Al4As3Sb (I-42m), S substituting for As (site 1 of 2), 1 in 15; r²SCAN; lattice parameter a: 5.807 Å; lattice parameter c: 11.50 Å; mean dopant–neighbour distance over the 4 closest atoms: 2.475 Å; volumetric strain based on volume per atom: -0.691 %
AlNi8Zr3 (Cm, No. 8), Sc_Zr defect (next to 1 Al, 12 Ni and 3 Zr), substituted fraction x = 1/9; r²SCAN; lattice parameter a: 8.353 Å; unit-cell parameter b: 4.823 Å; lattice parameter c: 8.367 Å; mean dopant–neighbour distance over the 16 closest atoms: 2.881 Å; volumetric strain based on volume per atom: -0.272 %
wolframite-type MgWO4 (P2/c), Ni substituting for Mg, 1 in 8; HSE; lattice parameter a: 4.682 Å; unit-cell parameter b: 5.683 Å; lattice parameter c: 4.915 Å; mean dopant–neighbour distance over the 6 closest atoms: 2.082 Å; volumetric strain based on volume per atom: -0.275 %
Mg4SSe3 (Pmn2_1, No. 31); HSE; lattice parameter a: 8.357 Å; unit-cell parameter b: 7.236 Å; lattice parameter c: 6.720 Å
La2Ir3RhSi4 (C222), As substituting for Si (next to 4 Ir and 1 Si), 1 in 12; r²SCAN; lattice parameter a: 5.830 Å; unit-cell parameter b: 5.831 Å; lattice parameter c: 10.43 Å; mean dopant–neighbour distance over the 5 closest atoms: 2.553 Å; volumetric strain based on volume per atom: 0.378 %
PtBaP2 (P2/m, No. 10), Ni_Pt defect, substituted fraction x = 1/8; r²SCAN; lattice parameter a: 4.556 Å; unit-cell parameter b: 3.900 Å; lattice parameter c: 5.278 Å; mean dopant–neighbour distance over the 4 closest atoms: 2.279 Å; volumetric strain based on volume per atom: -1.234 %
FeRhCa3O6 (R-3c, No. 167); HSE; lattice parameter a: 9.153 Å; lattice parameter c: 10.74 Å; vs measured: a = 9.188, c = 10.775 Å (K4CdCl6 type)
Cu5Co6Ru3 (P3m1, No. 156), Ag_Ru defect (site 2 of 3), doped with 11.1% silver; GGA-PBEsol; lattice parameter a: 2.558 Å; lattice parameter c: 28.60 Å; mean dopant–neighbour distance over the 12 closest atoms: 2.608 Å; volumetric strain based on volume per atom: 0.502 %